Computed values

With Boltzmann equation in r2SCAN+rVV10, we obtain for Bi2AsS2 (space group C2/m) a fractional contribution of intermode tunnelling to κph at T = 300 K from the phonon Boltzmann equation in r2SCAN of 5.60 %, a lattice thermal conductivity anisotropy ratio κ_max/κ_min at 300 K (BTE, r2SCAN) of 2.96, a lowest principal lattice thermal conductivity at 300 K from the phonon Boltzmann equation with r2SCAN force constants of 1.18 W/m·K, a mean relative spectral width of the phonon modes at 300 K from Boltzmann transport theory at the r²SCAN level of 3.15 % and a r2SCAN BTE lattice thermal conductivity at 300 K, averaged over x, y and z of 2.01 W/m·K.

With Boltzmann equation in r2SCAN+rVV10, we obtain for BaTeS3 (space group Pnma) a fractional contribution of intermode tunnelling to κph at T = 300 K from the phonon Boltzmann equation in r2SCAN of 22.91 %, a lattice thermal conductivity anisotropy ratio κ_max/κ_min at 300 K (BTE, r2SCAN) of 1.12, a lowest principal lattice thermal conductivity at 300 K from the phonon Boltzmann equation with r2SCAN force constants of 0.72 W/m·K, a mean relative spectral width of the phonon modes at 300 K from Boltzmann transport theory at the r²SCAN level of 5.90 % and a r2SCAN BTE lattice thermal conductivity at 300 K, averaged over x, y and z of 0.75 W/m·K.

With Boltzmann equation in r2SCAN, we obtain for Cd3Ga2Te6 (space group C2) a fractional contribution of intermode tunnelling to κph at T = 300 K from the phonon Boltzmann equation in r2SCAN of 2.22 %, a lattice thermal conductivity anisotropy ratio κ_max/κ_min at 300 K (BTE, r2SCAN) of 1.23, a lowest principal lattice thermal conductivity at 300 K from the phonon Boltzmann equation with r2SCAN force constants of 2.39 W/m·K, a mean relative spectral width of the phonon modes at 300 K from Boltzmann transport theory at the r²SCAN level of 1.55 % and a lattice thermal conductivity (κxx + κyy + κzz)/3 at 300 K in r2SCAN of 2.6 W/m·K.

Calculations on SnHgLi2Te4 (space group I-42m) with Boltzmann equation in r2SCAN yield a fractional contribution of intermode tunnelling to κph at T = 300 K from the phonon Boltzmann equation in r2SCAN of 3.27 %, a lattice thermal conductivity anisotropy ratio κ_max/κ_min at 300 K (BTE, r2SCAN) of 1.64, a lowest principal lattice thermal conductivity at 300 K from the phonon Boltzmann equation with r2SCAN force constants of 1.14 W/m·K, a mean relative spectral width of the phonon modes at 300 K from Boltzmann transport theory at the r²SCAN level of 3.09 % and a r2SCAN BTE lattice thermal conductivity at 300 K, averaged over x, y and z of 1.63 W/m·K.

With Boltzmann equation in r2SCAN, we obtain for perovskite lanthanum tungsten nitride a fractional contribution of intermode tunnelling to κph at T = 300 K from the phonon Boltzmann equation in r2SCAN of 6.53 %, a lattice thermal conductivity anisotropy ratio κ_max/κ_min at 300 K (BTE, r2SCAN) of 1.13, a lowest principal lattice thermal conductivity at 300 K from the phonon Boltzmann equation with r2SCAN force constants of 6.93 W/m·K, a mean relative spectral width of the phonon modes at 300 K from Boltzmann transport theory at the r²SCAN level of 1.85 % and a lattice thermal conductivity (κxx + κyy + κzz)/3 at 300 K in r2SCAN of 7.53 W/m·K.

Calculations on SnBi4Te7 (space group P-3m1) with Boltzmann equation in r2SCAN+rVV10 yield a fractional contribution of intermode tunnelling to κph at T = 300 K from the phonon Boltzmann equation in r2SCAN of 13.85 %, a lattice thermal conductivity anisotropy ratio κ_max/κ_min at 300 K (BTE, r2SCAN) of 2.86, a lowest principal lattice thermal conductivity at 300 K from the phonon Boltzmann equation with r2SCAN force constants of 0.57 W/m·K, a mean relative spectral width of the phonon modes at 300 K from Boltzmann transport theory at the r²SCAN level of 2.54 % and an average κ_lat (r2SCAN+vdW, 300 K) of 1.29 W/m·K.

With Boltzmann equation in r2SCAN+rVV10, we obtain for Zn2CdTe3 (space group Cc) a fractional contribution of intermode tunnelling to κph at T = 300 K from the phonon Boltzmann equation in r2SCAN of 2.03 %, a lattice thermal conductivity anisotropy ratio κ_max/κ_min at 300 K (BTE, r2SCAN) of 1.14, a lowest principal lattice thermal conductivity at 300 K from the phonon Boltzmann equation with r2SCAN force constants of 5.47 W/m·K, a mean relative spectral width of the phonon modes at 300 K from Boltzmann transport theory at the r²SCAN level of 1.27 % and a r2SCAN BTE lattice thermal conductivity at 300 K, averaged over x, y and z of 5.88 W/m·K.

Calculations on Al8SiO14 (space group Pmc21) with Boltzmann equation in r2SCAN+rVV10 yield a fractional contribution of intermode tunnelling to κph at T = 300 K from the phonon Boltzmann equation in r2SCAN of 4.27 % and a mean relative spectral width of the phonon modes at 300 K from Boltzmann transport theory at the r²SCAN level of 0.87 %.

Calculations on TlLaS2 (space group R-3m) with Boltzmann equation in r2SCAN+rVV10 yield a fractional contribution of intermode tunnelling to κph at T = 300 K from the phonon Boltzmann equation in r2SCAN of 4.84 %, a lattice thermal conductivity anisotropy ratio κ_max/κ_min at 300 K (BTE, r2SCAN) of 1.77, a lowest principal lattice thermal conductivity at 300 K from the phonon Boltzmann equation with r2SCAN force constants of 1.16 W/m·K, a mean relative spectral width of the phonon modes at 300 K from Boltzmann transport theory at the r²SCAN level of 3.73 % and an average κ_lat (r2SCAN+vdW, 300 K) of 1.75 W/m·K.

Calculations on ordered CdTe0.8S0.2 (space group R3m) with Boltzmann equation in r2SCAN+rVV10 yield a fractional contribution of intermode tunnelling to κph at T = 300 K from the phonon Boltzmann equation in r2SCAN of 4.00 %, a lattice thermal conductivity anisotropy ratio κ_max/κ_min at 300 K (BTE, r2SCAN) of 1.25, a lowest principal lattice thermal conductivity at 300 K from the phonon Boltzmann equation with r2SCAN force constants of 2.62 W/m·K, a mean relative spectral width of the phonon modes at 300 K from Boltzmann transport theory at the r²SCAN level of 3.00 % and a r2SCAN BTE lattice thermal conductivity at 300 K, averaged over x, y and z of 3.05 W/m·K.

With Boltzmann equation in r2SCAN, we obtain for BeZn3Se4 (space group R3m) a fractional contribution of intermode tunnelling to κph at T = 300 K from the phonon Boltzmann equation in r2SCAN of 1.46 %, a lattice thermal conductivity anisotropy ratio κ_max/κ_min at 300 K (BTE, r2SCAN) of 1.15, a lowest principal lattice thermal conductivity at 300 K from the phonon Boltzmann equation with r2SCAN force constants of 14.12 W/m·K, a mean relative spectral width of the phonon modes at 300 K from Boltzmann transport theory at the r²SCAN level of 1.18 % and a lattice thermal conductivity (κxx + κyy + κzz)/3 at 300 K in r2SCAN of 15.5 W/m·K.

With Boltzmann equation in r2SCAN+rVV10, we obtain for SnHfTe4 (space group Cmc21) (remark: relaxed again to a volume 9% larger than its try's) a fractional contribution of intermode tunnelling to κph at T = 300 K from the phonon Boltzmann equation in r2SCAN of 2.24 %, a lattice thermal conductivity anisotropy ratio κ_max/κ_min at 300 K (BTE, r2SCAN) of 6.28, a lowest principal lattice thermal conductivity at 300 K from the phonon Boltzmann equation with r2SCAN force constants of 0.73 W/m·K, a mean relative spectral width of the phonon modes at 300 K from Boltzmann transport theory at the r²SCAN level of 1.66 % and a r2SCAN BTE lattice thermal conductivity at 300 K, averaged over x, y and z of 2.30 W/m·K.

With Boltzmann equation in r2SCAN, we obtain for In3ScS6 (space group R3) a fractional contribution of intermode tunnelling to κph at T = 300 K from the phonon Boltzmann equation in r2SCAN of 9.00 %, a lattice thermal conductivity anisotropy ratio κ_max/κ_min at 300 K (BTE, r2SCAN) of 1.19, a lowest principal lattice thermal conductivity at 300 K from the phonon Boltzmann equation with r2SCAN force constants of 2.61 W/m·K, a mean relative spectral width of the phonon modes at 300 K from Boltzmann transport theory at the r²SCAN level of 3.00 % and a lattice thermal conductivity (κxx + κyy + κzz)/3 at 300 K in r2SCAN of 2.77 W/m·K.

With Boltzmann equation in r2SCAN+rVV10, we obtain for ThCu2Sr2Se5 (space group C2/m) a fractional contribution of intermode tunnelling to κph at T = 300 K from the phonon Boltzmann equation in r2SCAN of 11.35 %, a lattice thermal conductivity anisotropy ratio κ_max/κ_min at 300 K (BTE, r2SCAN) of 2.24, a lowest principal lattice thermal conductivity at 300 K from the phonon Boltzmann equation with r2SCAN force constants of 0.87 W/m·K, a mean relative spectral width of the phonon modes at 300 K from Boltzmann transport theory at the r²SCAN level of 2.94 % and a r2SCAN BTE lattice thermal conductivity at 300 K, averaged over x, y and z of 1.28 W/m·K.

With Boltzmann equation in r2SCAN+rVV10, we obtain for ScGe3Te6 (space group P21/m) a fractional contribution of intermode tunnelling to κph at T = 300 K from the phonon Boltzmann equation in r2SCAN of 13.23 % and a mean relative spectral width of the phonon modes at 300 K from Boltzmann transport theory at the r²SCAN level of 2.84 %.

Calculations on MgHgSi2P4 (space group I-4) with Boltzmann equation in r2SCAN yield a fractional contribution of intermode tunnelling to κph at T = 300 K from the phonon Boltzmann equation in r2SCAN of 1.66 %, a lattice thermal conductivity anisotropy ratio κ_max/κ_min at 300 K (BTE, r2SCAN) of 1.02, a lowest principal lattice thermal conductivity at 300 K from the phonon Boltzmann equation with r2SCAN force constants of 7.10 W/m·K, a mean relative spectral width of the phonon modes at 300 K from Boltzmann transport theory at the r²SCAN level of 1.19 % and a r2SCAN BTE lattice thermal conductivity at 300 K, averaged over x, y and z of 7.22 W/m·K.